Computed values

Calculations on orthorhombic Ba3Ge2Si2 (space group Immm) ((001) biaxial strain, ε = +0.75%) with r2SCAN meta-GGA yield a largest Ge–ligand distance in the first coordination shell of 2.505 Å and a (001) out-of-plane strain of -0.361 %.
With r2SCAN meta-GGA, we obtain for monoclinic CuGeSiP3 (space group Cm) ((100) biaxial strain, ε = -0.75%) a largest Ge–ligand distance in the first coordination shell of 2.431 Å and a (100) out-of-plane strain of 0.458 %.
Calculations on orthorhombic GeSi5 (space group C222) with HSE06 hybrid DFT yield a largest Ge–ligand distance in the first coordination shell of 2.393 Å.
With r2SCAN meta-GGA, we obtain for monoclinic ScLu3Ge4 (space group Cm) ((010) biaxial strain, ε = +1%) a largest Ge–ligand distance in the first coordination shell of 3.181 Å and a (010) out-of-plane strain of -0.560 %.
With r2SCAN meta-GGA, we obtain for orthorhombic Ge5Si4C (space group Imm2) ((001) biaxial strain, ε = +1.5%) a largest Ge–ligand distance in the first coordination shell of 2.413 Å and a (001) out-of-plane strain of -1.082 %.
Calculations on monoclinic PbGe3Si14C2 (space group Pm) ((100) biaxial strain, ε = -2%) with r2SCAN meta-GGA yield a largest Ge–ligand distance in the first coordination shell of 2.394 Å and a (100) out-of-plane strain of 1.595 %.
Calculations on triclinic Hg3GeO4 (space group P1) ((100) biaxial strain, ε = +1.5%) with r2SCAN+D3(BJ) yield a largest Ge–ligand distance in the first coordination shell of 1.785 Å and a (100) out-of-plane strain of -1.267 %.
Calculations on CoNi7Si2Ge2 (space group Pm) (+1% biaxial strain in the (010) plane) with r2SCAN meta-GGA yield a largest Ge–ligand distance in the first coordination shell of 2.829 Å and a (010) out-of-plane strain of -1.027 %.
With r2SCAN meta-GGA, we obtain for monoclinic Ge5Si3C6 (space group Cm) ((001) biaxial strain, ε = +1%) a largest Ge–ligand distance in the first coordination shell of 2.076 Å and a (001) out-of-plane strain of -0.704 %.
Calculations on Cs4CdZnGe2 (space group C2/m) (+1.5% biaxial strain in the (001) plane) with r2SCAN meta-GGA yield a largest Ge–ligand distance in the first coordination shell of 2.594 Å and a (001) out-of-plane strain of -1.515 %.
With r2SCAN meta-GGA, we obtain for TiSi2-type TiGe2 (uniaxially strained by +2% along [100]) a largest Ge–ligand distance in the first coordination shell of 2.961 Å and a mean ε_trans of -0.265 %.
With GGA-PBEsol, we obtain for orthorhombic Co2Ge (space group Pnma) a largest Ge–ligand distance in the first coordination shell of 2.631 Å.
Calculations on orthorhombic Ge5SiC4 (space group Imm2) (under 6 GPa) with r2SCAN meta-GGA yield a largest Ge–ligand distance in the first coordination shell of 2.429 Å and a ΔV/V of -4.226 %.
With GGA-PBEsol, we obtain for orthorhombic Pt4Ce3Ge2Si2 (space group Immm) (under 4.5 GPa) a largest Ge–ligand distance in the first coordination shell of 2.446 Å and a ΔV/V of -3.212 %.
Calculations on YNiGe2 (space group Cmcm) (+1% biaxial strain in the (010) plane) with r2SCAN meta-GGA yield a largest Ge–ligand distance in the first coordination shell of 2.496 Å and a (010) out-of-plane strain of -1.101 %.
Calculations on Ge6Se5Te (space group C2/m) (-1% uniaxial strain along [010]) with r2SCAN meta-GGA yield a largest Ge–ligand distance in the first coordination shell of 3.173 Å and a mean ε_trans of 0.355 %.
With r2SCAN meta-GGA, we obtain for monoclinic SnGe5 (space group Cm) (under 2 GPa) a largest Ge–ligand distance in the first coordination shell of 2.605 Å.
Calculations on orthorhombic Ge2Si11C (space group Imm2) (under 12 GPa) with r2SCAN meta-GGA yield a largest Ge–ligand distance in the first coordination shell of 2.289 Å and a ΔV/V of -9.287 %.
With r2SCAN meta-GGA, we obtain for FeB-type ZrGe ((001) biaxial strain, ε = -1.5%) a largest Ge–ligand distance in the first coordination shell of 3.029 Å and a (001) out-of-plane strain of 0.854 %.
With r2SCAN meta-GGA, we obtain for monoclinic Sn2Ag2SiGeSe8 (space group C2) ((010) biaxial strain, ε = -1%) a largest Ge–ligand distance in the first coordination shell of 2.374 Å and a (010) out-of-plane strain of 1.419 %.
With r2SCAN meta-GGA, we obtain for Si7GeSn6 (space group Imm2) (at 8 GPa) a largest Ge–ligand distance in the first coordination shell of 2.536 Å and a ΔV/V of -9.292 %.
Calculations on monoclinic Ge3As2Sb (space group C2/m) ((001) biaxial strain, ε = +3%) with HSE06+D3 yield a largest Ge–ligand distance in the first coordination shell of 2.655 Å.
Calculations on trigonal Ge6SSe3Te2 (space group P3m1) with HSE06 hybrid DFT (remark: doubtful: the result may have an error that comes from the set-up or the analysis) yield a largest Ge–ligand distance in the first coordination shell of 3.128 Å.
Calculations on BaAg2GeSSe3 (space group Cm) (-1.5% uniaxial strain along [100]) with HSE06 hybrid DFT yield a largest Ge–ligand distance in the first coordination shell of 2.355 Å and a mean ε_trans of 0.392 %.